amorphous In-Ga-Zn oxide (In:Ga:Zn = 2:3:1), Ga atom (bonded to 4 O; 3.38 Å from the defect) at an O vacancy holding two H (charge +2; as one H on metal and a hydroxyl; the missing O was bonded to 2 In and 2 Ga; nearest metals Ga at 1.9 Å, Ga at 2.4 Å, In at 2.5 Å, In at 3.0 Å and In at 3.4 Å) / LAK on r2SCAN geometries (remark: such values missed their lab check; a learned potential made the glass; the sign means little, as η is near 1) / C_Q(⁷¹Ga): -19.6 MHz
amorphous gallium zinc oxide with an atomic Ga:Zn ratio of 1:1, Ga atom (with a share of the trapped electrons; neighbours O at 1.88, 1.90 and 1.91 Å; nearest metal Ga at 2.41 Å; 4.21 Å from the defect) at interstitial H (charge -1; as a hydroxyl; nearest metals Zn at 2.2 Å, Zn at 2.5 Å, Ga at 2.7 Å, Ga at 2.8 Å and Ga at 3.0 Å) / HSE06 on r2SCAN geometries (remark: such values missed their lab check; a learned potential made the glass; metals trap two of the electrons) / C_Q(⁷¹Ga): -24.3 MHz / electric field gradient asymmetry parameter: 0.28
amorphous In-Ga-Zn oxide (In:Ga:Zn = 1:4:1), Ga atom (with a share of the trapped electrons; neighbours O at 1.91, 1.93, 1.93 and 2.32 Å; nearest metal Ga at 2.59 Å; 1.78 Å from the defect) at an O vacancy (charge 0; the missing O was bonded to 3 Ga and 1 Zn; nearest metals Ga at 1.4 Å, Ga at 1.8 Å, Ga at 2.4 Å, Zn at 2.5 Å and Ga at 3.7 Å) / HSE06 on r2SCAN geometries (remark: such values missed their lab check; a learned potential made the glass; the sign means little, as η is near 1) / C_Q(⁷¹Ga): 19.8 MHz / electric field gradient asymmetry parameter: 0.94
amorphous gallium zinc oxide with an atomic Ga:Zn ratio of 5:1, Ga atom (bonded to 5 O; 2.92 Å from the defect) at interstitial H (charge -1; as a hydroxyl; nearest metals Ga at 2.3 Å, Ga at 2.5 Å, Ga at 2.6 Å, Zn at 2.7 Å and Ga at 2.9 Å) / HSE06 on r2SCAN geometries (remark: such values missed their lab check; a learned potential made the glass; metals trap two of the electrons) / C_Q(⁷¹Ga): -13.8 MHz
amorphous gallium zinc oxide with an atomic Ga:Zn ratio of 2:1, Ga atom (with a share of the trapped electrons; neighbours O at 1.84, 1.92 and 1.99 Å; nearest metal Ga at 2.52 Å; 3.95 Å from the defect) at interstitial H (charge -1; as a hydroxyl; nearest metals Ga at 2.4 Å, Ga at 2.5 Å, Ga at 2.6 Å, Ga at 2.8 Å and Zn at 3.0 Å) / LAK on r2SCAN geometries (remark: such values missed their lab check; a learned potential made the glass; metals trap two of the electrons; includes a lasting rearrangement of the glass) / C_Q(⁷¹Ga): -31.0 MHz / electric field gradient asymmetry parameter: 0.70
amorphous indium gallium zinc oxide with an atomic ratio of In:Ga:Zn = 2:1:3, Ga atom (neighbours O at 1.81, 1.82, 1.83 and 2.00 Å; nearest metal In at 2.96 Å; 2.51 Å from the defect) at interstitial H (charge +1; as a hydroxyl; nearest metals Zn at 2.3 Å, Ga at 2.5 Å, Ga at 2.6 Å, In at 2.6 Å and In at 2.9 Å) / r2SCAN meta-GGA (remark: such values missed their lab check; a learned potential made the glass) / C_Q(⁷¹Ga): 26.9 MHz / electric field gradient asymmetry parameter: 0.27
amorphous indium gallium oxide with an atomic In:Ga ratio of 3:1, Ga atom (bonded to 5 O; 2.48 Å from the defect) at interstitial H (charge +1; as a hydroxyl; nearest metals Ga at 2.5 Å, In at 2.6 Å, In at 2.9 Å, In at 3.0 Å and In at 3.1 Å) / r2SCAN meta-GGA (remark: such values missed their lab check; a learned potential made the glass) / C_Q(⁷¹Ga): 18.4 MHz / electric field gradient asymmetry parameter: 0.52
amorphous indium gallium oxide with an atomic In:Ga ratio of 1:5, Ga atom (bonded to 5 O; 3.71 Å from the defect) at an O vacancy holding two H (charge 0; as two H on metals; the missing O was bonded to 1 In and 2 Ga; nearest metals Ga at 2.0 Å, In at 2.0 Å, Ga at 2.4 Å, Ga at 3.0 Å and Ga at 3.2 Å) / LAK on r2SCAN geometries (remark: such values missed their lab check; a learned potential made the glass) / C_Q(⁷¹Ga): -22.9 MHz
non-crystalline Ga2O3, Ga atom (bonded to 6 O; 3.18 Å from the defect) at an O vacancy holding one H (charge -1; as H on metal; the missing O was bonded to 3 Ga; nearest metals Ga at 1.7 Å, Ga at 1.7 Å, Ga at 2.0 Å, Ga at 3.3 Å and Ga at 3.3 Å) / HSE06 on r2SCAN geometries (remark: such values missed their lab check; a learned potential made the glass; metals trap two of the electrons) / C_Q(⁷¹Ga): 15.9 MHz
amorphous gallium zinc oxide with an atomic Ga:Zn ratio of 1:2, Ga atom (bonded to 4 O; 3.58 Å from the defect) at interstitial H (charge -1; as H on metal; nearest metals Zn at 1.6 Å, Zn at 1.7 Å, Ga at 2.7 Å, Zn at 3.0 Å and Ga at 3.5 Å) / LAK on r2SCAN geometries (remark: such values missed their lab check; a learned potential made the glass; usually not the lowest form at this charge; includes a lasting rearrangement of the glass) / C_Q(⁷¹Ga): -4.1 MHz
amorphous indium gallium oxide with an atomic In:Ga ratio of 1:2, Ga atom (bonded to 5 O; 3.93 Å from the defect) at interstitial H (charge -1; as a hydroxyl; nearest metals Ga at 2.4 Å, Ga at 2.5 Å, Ga at 2.8 Å, In at 2.9 Å and In at 3.2 Å) / HSE06 on r2SCAN geometries (remark: such values missed their lab check; a learned potential made the glass; metals trap two of the electrons, and in HSE06 such forms are almost never as stable as charge +1; includes a lasting rearrangement of the glass) / C_Q(⁷¹Ga): 10.0 MHz
amorphous Ga-Zn oxide (Ga:Zn = 1:5), Ga atom (bonded to 4 O; 3.96 Å from the defect) at interstitial H (charge -1; as a hydroxyl; nearest metals Zn at 2.5 Å, Zn at 2.5 Å, Zn at 3.3 Å, Zn at 3.4 Å and Zn at 3.6 Å) / r2SCAN meta-GGA (remark: such values missed their lab check; a learned potential made the glass; it may ionize in a larger cell; metals trap two of the electrons, and in HSE06 such forms are almost never as stable as charge +1) / C_Q(⁷¹Ga): 13.3 MHz / electric field gradient asymmetry parameter: 0.89